According to harmonic transition-state theory on optB88-vdW//rev-vdW-DF2, the reaction RuO(Cp)* → Ru(Cp)* + O* on Ru(0001) (remark: the same calculation in rev-vdW-DF2 missed its lab check on barriers) has a log10 k_fwd (s⁻¹) at 200 °C of 11.3, a log10 k_fwd (s⁻¹) at 300 °C of 11.6, a log10 k_fwd (s⁻¹) at 400 °C of 11.8 and a log₁₀(k_−1/s⁻¹), reverse step, per site with θ = 1 for each reacting adsorbate, T = 300 °C of 5.3.

At the harmonic transition-state theory on rev-vdW-DF2 level, CCHCHCCHC* → CHCCHCHC* + C* on Ir(111) (remark: this method missed its lab check on barriers) shows a log10 k_fwd (s⁻¹) at 200 °C of -0.2, a log10 k_fwd (s⁻¹) at 300 °C of 2.1, a log10 k_fwd (s⁻¹) at 400 °C of 3.8 and a log₁₀(k_−1/s⁻¹), reverse step, per site with θ = 1 for each reacting adsorbate, T = 300 °C of 3.2.

At the harmonic transition-state theory on r²SCAN+rVV10//rev-vdW-DF2 level, the reaction Mo((CH3)3CN)2(N(CH3)2)2* → Mo(CH3C(CH2)(CH3)N)((CH3)3CN)(N(CH3)2)2* + H* on Mo(110) precovered with 9.1 O per nm² (1.75 nm² surface supercell) (remark: the same calculation in rev-vdW-DF2 missed its lab check on clean surfaces' barriers; the layer rearranges into a higher form than its reference, and a lower one may exist; may be too fast, as any rise to the separated fragments isn't counted) shows a log10 k_fwd (s⁻¹) at 200 °C of -0.1, a log10 k_fwd (s⁻¹) at 300 °C of 2.2 and a log10 k_fwd (s⁻¹) at 400 °C of 3.8.

According to harmonic transition-state theory on optB88-vdW//rev-vdW-DF2, CO* → C* + O* on C-precovered Rh(111) (4.0 C atoms/nm²) (1.01 nm² surface supercell) (remark: the same calculation in rev-vdW-DF2 missed its lab check on clean surfaces' barriers; the layer rearranges into a higher form than its reference, and a lower one may exist) has a log10 k_fwd (s⁻¹) at 200 °C of -23.4, a log10 k_fwd (s⁻¹) at 300 °C of -17.3, a log10 k_fwd (s⁻¹) at 400 °C of -12.9, a log₁₀(k_−1/s⁻¹), reverse step, per site with θ = 1 for each reacting adsorbate, T = 300 °C of -0.9 and a log10(reaction probability per collision from the gas) at 300 °C, site blocking by the layer ignored of -17.5.

According to harmonic transition-state theory on optB88-vdW//rev-vdW-DF2, the NH3* + F* → NH2* + HF* step on the (100) surface of TiN with mixed N/Ti termination (remark: the same calculation in rev-vdW-DF2 missed its lab check on barriers; freeing the products takes more than this barrier; a lower minimum lies just before the saddle; a reactant or product has no intact minimum) has a log10 of the forward rate coefficient in s⁻¹ per surface site at 200 °C, for unit coverages of the reactants of -5.1, a log10 of the forward rate coefficient in s⁻¹ per surface site at 300 °C, for unit coverages of the reactants of -1.8 and a log10 of the forward rate coefficient in s⁻¹ per surface site at 400 °C, for unit coverages of the reactants of 0.5.

According to harmonic transition-state theory on rev-vdW-DF2, the reaction Mo(C6H6)* → Mo* + C6H6* on Mo/N-terminated β-Mo2N(001) (remark: this method missed its lab check on barriers; DFT didn't follow the whole path) has a log10 k_fwd (s⁻¹) at 200 °C of 5.8, a log10 k_fwd (s⁻¹) at 300 °C of 6.8, a log10 k_fwd (s⁻¹) at 400 °C of 7.5 and a log₁₀(k_−1/s⁻¹), reverse step, per site with θ = 1 for each reacting adsorbate, T = 300 °C of 5.6.

At the harmonic transition-state theory on optB88-vdW//rev-vdW-DF2 level, AlCl4* → AlCl3* + Cl* on Al/Ir-terminated IrAl(110) (remark: the same calculation in rev-vdW-DF2 missed its lab check on barriers; an earlier saddle may be higher) shows a log10 k_fwd (s⁻¹) at 200 °C of 9.3, a log10 k_fwd (s⁻¹) at 300 °C of 9.8, a log10 k_fwd (s⁻¹) at 400 °C of 10.3 and a log₁₀(k_−1/s⁻¹), reverse step, per site with θ = 1 for each reacting adsorbate, T = 300 °C of 5.2.

At the harmonic transition-state theory on r²SCAN+rVV10//rev-vdW-DF2 level, SiCl3I* decomposition to SiCl3* + I* on the Si termination of C49-TiSi2(021) in the a < c < b cell setting (remark: the same calculation in rev-vdW-DF2 missed its lab check on barriers) shows a log10 k_fwd (s⁻¹) at 200 °C of 10.2, a log10 k_fwd (s⁻¹) at 300 °C of 10.7, a log10 k_fwd (s⁻¹) at 400 °C of 11.0, a log₁₀(k_−1/s⁻¹), reverse step, per site with θ = 1 for each reacting adsorbate, T = 300 °C of -3.5 and a log10 of the reactive sticking probability at 300 °C of -2.7.

At the harmonic transition-state theory on RPBE//rev-vdW-DF2 level, CH3CHCHC* → CH3CCHC* + H* on Ni/Si-terminated NiSi(111) shows a log10 k_fwd (s⁻¹) at 200 °C of 5.9, a log10 k_fwd (s⁻¹) at 300 °C of 7.2, a log10 k_fwd (s⁻¹) at 400 °C of 8.1 and a log₁₀(k_−1/s⁻¹), reverse step, per site with θ = 1 for each reacting adsorbate, T = 300 °C of 2.3.